Simulation summary

| compound | space group | system | method | remark | result |
|---|---|---|---|---|---|
| hydrogen interstitial (H_i) in amorphous Ga-Zn oxide with Ga:Zn = 2:1 | - | charge: -1, H–Ga bond: 1.54 Å, nearest O to H: 2.80 Å | DFT-r2SCAN | a learned potential made the glass; this method's wavenumbers just missed their lab check | highest harmonic wavenumber of H 1980 cm-1; Bader charge of H -0.36 e |
| B in hcp Ru at the symmetric tilt grain boundary with boundary plane (101̄2) and rotation axis [12̄10] | - | substitutional at the most compressed Ru site, one solute per 0.69 nm² | DFT-r2SCAN | this method missed its lab check | segregation energy from an interstitial site in bulk Ru (negative if bound) -0.58 eV |
| interstitial O in amorphous In-Ga-Zn oxide (In:Ga:Zn = 1:1:2) | - | at a site where it rests at charge 0 as a peroxide ion, with O bonded to Ga at 1.93 Å, In at 2.19 Å, and O bonded to In at 2.07 Å, Zn at 2.20 Å | DD-PBE0 | a learned potential made the glass; not checked against measurements, and a related check on crystals missed; a single hole may be bound too weakly; one site in one model | effective correlation energy U -0.48 eV |
| orthorhombic Hg₂Sr | Imma | r2SCAN-optimized geometry with lattice parameters a < b < c | DFT-PBEsol | - | ballistic conductance per area (across the (001) plane) 0.414 ×10¹⁵ S/m²; ballistic conductance per area (across the (100) plane) 0.421 ×10¹⁵ S/m²; ballistic conductance per area (across the (010) plane) 0.396 ×10¹⁵ S/m²; ballistic conductance per area (across the (110) plane) 0.456 ×10¹⁵ S/m²; ballistic conductance per area (across the (101) plane) 0.430 ×10¹⁵ S/m²; ballistic conductance per area (across the (011) plane) 0.448 ×10¹⁵ S/m² |
| alpha-GaN | - | Znᵢ center, BTE-RTA, T = 300 K, q = +2, n_def = 1e20 cm⁻³, carrier-phonon scattering not included | PBEsol (partly with r²SCAN force constants) + T-matrix and Boltzmann transport | the same calculation in r2SCAN missed its lab check on dopants that give free carriers; the defect's scattering is probably a little low | phonon frequency (below which 50% of the heat is carried) 1.7 THz; phonon mean free path (below which 50% of the heat is carried) 1100 nm |
| Cu₂O(100) with bridging OH at an areal density of 5.6/nm², standing in for copper's native oxide | - | tetraisopropoxohafnium adsorbed, 1.43 nm² supercell, gas pressure 10 Pa | transition-state theory on r²SCAN+rVV10 | not checked against measurements; crowded by its periodic images; includes a rearrangement of the surface | log10 of the equilibrium fractional coverage by the intact molecule, ignoring reactions (250 °C) -0.6 |
| InAs:Mg (F-43m, N_Mg = 6.6×10²⁰ cm⁻³, 3.7% of In sites) | - | periodic dopant array, charge state q = 0, cell fixed to the undoped r2SCAN+rVV10 lattice, no SOC | TASK on r²SCAN geometries | not checked against measurements | dopant scattering potential for holes (rms matrix element times cell volume, between states 0.60 Å⁻¹ apart and 0.28 eV from the band edge) 6 eV Å³ |
| a-SiO₂ with an OH site density of 4.1 sites/nm² | - | (cyclopentadienyl)tris(dimethylamido)hafnium adsorbed on a full inhibitor layer of 1,2,4-triazole (bound by triazole + OH* → C2H2N3* + H2O; 3.4 per nm²), less one molecule per cell,, 1.45 nm² supercell, gas pressure 10 Pa | transition-state theory on ωB97M-V//r²SCAN+rVV10 | not checked against measurements; one patch of a glass that a learned potential made; the slab has a lower form; with estimated vibrations | log10 of the equilibrium fractional coverage by the intact molecule, ignoring reactions (250 °C) -6.1 |
| [Cu(C₂H₄N₄)(OH)]⁰(aq) | - | linear, singlet, ligand bound by 1 ring N, protonated at ring N; ligand, in any protonation state: 3-amino-1,2,4-triazole | B3LYP-D4/C-PCM with no outer waters | - | highest harmonic wavenumber 3800 cm-1 |
| TiO₂ (anatase) | - | epitaxial (112) film at 0% misfit strain, I41/amd symmetry, undistorted anatase axes with a ≤ b, single-domain state at 0 K, strain held fixed | DFT (LDA) | the same calculation in r2SCAN+rVV10 missed its lab check | mean static permittivity 44.6; static permittivity normal to the film 46.9; static permittivity along a 53.2; static permittivity along b 53.2; static permittivity along c 27.4 |
| layered hexagonal Al₀.₈₃Sc₀.₁₇N doped with 4.17 cat% La, held flat | - | zero stress, one Al₃₈Sc₈La₂N₄₈ special quasirandom structure (SQS) | r²SCAN+rVV10 | - | volume per cation site 21.59 Å³; c/a ratio 1.258 |
| gas-phase reaction CH3CHO → CH3 + HCO | - | - | ωB97M-V//PBE0-D3(BJ) | - | reaction enthalpy at 298 K 355.8 kJ/mol |
| intermediate of the gas-phase ligand exchange Ru(EtCp)2 + Al(CH3)3 → Ru(EtCp)(CH3) + Al(EtCp)(CH3)2 | - | spin singlet, original and newly formed bonds coexisting | r²SCAN-D4//ωB97X-D3(BJ) | not checked against measurements | enthalpy at 298 K relative to the separated reactants 109.3 kJ/mol |
| wurtzite Al₀.₆₇Sc₀.₃₃N(0001) film sandwiched between Ti-terminated TiN(111) electrodes under short-circuit conditions | - | 8 cation planes thick, ordered alloy with zigzag chains of the rarer cation, at -1% biaxial strain, rock-salt TiN strained to fit the film, abrupt single-domain model | PBEsol on r²SCAN+rVV10 geometries | the same calculation in r2SCAN+rVV10 missed its lab check; the electrode is strained by up to 6.5%; includes any change in the interface's bonding | change in the electron barrier on polarization switching (pointing away from the electrode minus toward it) -1.01 eV |
| the reaction chain-C6* → CCCC* + C2* on Si-terminated CoSi2(111) | - | chain-C6: a chain of bare carbon atoms | optB88-vdW//rev-vdW-DF2 | not checked against measurements; the surface itself rearranges | reaction energy (each species adsorbed separately) 0.33 eV |
| wurtzite ZnO | - | (0001) film at -2% biaxial strain, uniform polarization reversal through the layered hexagonal structure | DFT-PBEsol | - | spontaneous polarization (half the charge switched along c) 94.4 μC/cm² |